DFT results

When the Sn_Mg defect in Mg3CdTe4 (space group P-43m) (an ordered alloy) is calculated with DD-RSH-CAM, the full width at half maximum of the emission band at 300 K for electron capture at charge +1 is 0.34 eV.